Computed values

| compound | space group | system | functional | remark | result |
|---|---|---|---|---|---|
| CoV3Ta2 | R-3m | Ti_V defect, 1 in 12 | DFT-HSE06 | - | near-Fermi-level density of states (DOS, window half-width ≈ 0.4 eV) 0.724 states/eV per atom |
| Ga3Ba2Si | Fmmm | As_Si defect, 1 in 4 | DFT-HSE06 | - | near-Fermi-level density of states (DOS, window half-width ≈ 0.4 eV) 0.306 states/eV per atom |
| HfPdBi | P-62m | - | LAK | - | near-Fermi-level density of states (DOS, window half-width ≈ 0.4 eV) 0.596 states/eV per atom |
| Al2Ru3Ge | P2/m | - | DFT-r2SCAN | - | near-Fermi-level density of states (DOS, window half-width ≈ 0.4 eV) 0.549 states/eV per atom |
| SrMg11Pt | P-1 | neutral Sr-on-Mg antisite (next to 8 Mg and 2 Pt), 26-atom cell | DFT-HSE06 | - | near-Fermi-level density of states (DOS, window half-width ≈ 0.4 eV) 0.423 states/eV per atom |
| Sn3Pd2Mg8 | Cmmm | neutral V_Mg defect (9-fold site), 26-atom cell | TM | - | near-Fermi-level density of states (DOS, window half-width ≈ 0.4 eV) 0.365 states/eV per atom |
| Mo2C | P-31m | Co_Mo defect, 1 in 18 | r2SCAN+rVV10 | - | near-Fermi-level density of states (DOS, window half-width ≈ 0.4 eV) 0.619 states/eV per atom |
| InAu12Sb3 | Fmm2 | - | DFT-r2SCAN | - | near-Fermi-level density of states (DOS, window half-width ≈ 0.4 eV) 0.288 states/eV per atom |
| La4O | Pm-3m | F substituting for O, 25% F | mBEEF | - | near-Fermi-level density of states (DOS, window half-width ≈ 0.4 eV) 1.084 states/eV per atom |
| Pd6Ba2BAs | R-3m | - | HISS | - | near-Fermi-level density of states (DOS, window half-width ≈ 0.4 eV) 0.363 states/eV per atom |
| Mn6CaAs4 | P-6m2 | - | DFT (LDA) | not the ground state | near-Fermi-level density of states (DOS, window half-width ≈ 0.4 eV) 0.758 states/eV per atom; degree of spin polarisation around EF -7.66 % |
| Co | Fm-3m | Pb substituting for Co, 1 in 27 | DFT-HSE06 | - | near-Fermi-level density of states (DOS, window half-width ≈ 0.4 eV) 0.387 states/eV per atom; degree of spin polarisation around EF -46.58 %; largest local magnetic moment (spin contribution) 1.978 μB |
| Cu4AgU | F-43m | Hf_U defect, 1 in 4 | DFT-PBEsol | not the ground state | near-Fermi-level density of states (DOS, window half-width ≈ 0.4 eV) 1.180 states/eV per atom; degree of spin polarisation around EF 64.90 %; total spin magnetic moment of the cell 4.283 μB; largest local magnetic moment (spin contribution) 1.492 μB |
| Ca4La4Ag16Si15Ge | I4mm | - | HISS | - | near-Fermi-level density of states (DOS, window half-width ≈ 0.4 eV) 0.218 states/eV per atom |
| In5PtCa | P4/mmm | Fe_Pt defect, 1 in 4 | DFT-PBEsol | - | near-Fermi-level density of states (DOS, window half-width ≈ 0.4 eV) 0.399 states/eV per atom; degree of spin polarisation around EF -13.24 %; total spin magnetic moment of the cell 1.373 μB; largest local magnetic moment (spin contribution) 1.583 μB |
| Sn2MnZr6 | P-62m | - | DFT (LDA) | - | near-Fermi-level density of states (DOS, window half-width ≈ 0.4 eV) 0.998 states/eV per atom |
| Al9Hf2Sc | P4/mmm | Pb_Al defect (site 4 of 4), 1 in 36 | DFT-HSE06 | - | near-Fermi-level density of states (DOS, window half-width ≈ 0.4 eV) 0.333 states/eV per atom |
| CuNiMo | P-6m2 | neutral Mo_Cu defect, 36-atom cell | DFT (LDA) | - | near-Fermi-level density of states (DOS, window half-width ≈ 0.4 eV) 0.584 states/eV per atom |
| CuAuPdY3Mg3 | P3 | - | rev-vdW-DF2 | - | near-Fermi-level density of states (DOS, window half-width ≈ 0.4 eV) 0.756 states/eV per atom |
| HfV6P4 | P-6m2 | neutral P vacancy (6-fold site), 33-atom cell | DFT-HSE06 | - | near-Fermi-level density of states (DOS, window half-width ≈ 0.4 eV) 0.547 states/eV per atom |
| Hf4SiC2 | P2_1/m | neutral V_Si defect, 28-atom cell | DFT-r2SCAN | - | near-Fermi-level density of states (DOS, window half-width ≈ 0.4 eV) 0.432 states/eV per atom |
| NbTi4N4 | I4/m | neutral V_Nb defect, 36-atom cell | DFT-PBEsol | - | near-Fermi-level density of states (DOS, window half-width ≈ 0.4 eV) 0.401 states/eV per atom |
| Bi4BaO6Br2 | I4/mmm | Cl_O defect (next to 2 Bi), 1 in 12 | DFT (LDA) | doubtful | near-Fermi-level density of states (DOS, window half-width ≈ 0.4 eV) 0.086 states/eV per atom |
| InAg3La3 | P-1 | Au_Ag defect (next to 1 Ag, 1 In and 7 La), 1 in 12 | DFT-r2SCAN | - | near-Fermi-level density of states (DOS, window half-width ≈ 0.4 eV) 0.987 states/eV per atom |
| Ag17Cu3 | P1 | Li substituting for Ag (site 13 of 17), 1 in 34 | DFT-HSE06 | doubtful | near-Fermi-level density of states (DOS, window half-width ≈ 0.4 eV) 0.216 states/eV per atom |
| Ru4VNb3 | P4/mmm | neutral Vac_V defect, 32-atom cell | TM | - | near-Fermi-level density of states (DOS, window half-width ≈ 0.4 eV) 0.896 states/eV per atom |
| IrWNbO9 | P3 | - | SCAN+rVV10 | - | near-Fermi-level density of states (DOS, window half-width ≈ 0.4 eV) 0.322 states/eV per atom |
| Ta3Ti5C4 | R3m | - | r2SCAN+SOC | - | near-Fermi-level density of states (DOS, window half-width ≈ 0.4 eV) 0.604 states/eV per atom |
| Mg14InSn | P4/mmm | neutral Mg interstitial, 32-atom cell | r2SCAN+D3(BJ) | - | near-Fermi-level density of states (DOS, window half-width ≈ 0.4 eV) 0.372 states/eV per atom |
| Ni5Cu6 | C2/m | - | MS-PBEl | - | near-Fermi-level density of states (DOS, window half-width ≈ 0.4 eV) 1.132 states/eV per atom |
| AlCu3Nb2 | P6_3/mmc | - | r2SCAN+rVV10 | - | near-Fermi-level density of states (DOS, window half-width ≈ 0.4 eV) 0.775 states/eV per atom; degree of spin polarisation around EF -41.76 %; largest local magnetic moment (spin contribution) 0.628 μB |
| Ti2ZrN3 | P-3m1 | Bi_Zr defect, 1 in 8 | DFT-HSE06 | - | near-Fermi-level density of states (DOS, window half-width ≈ 0.4 eV) 0.305 states/eV per atom |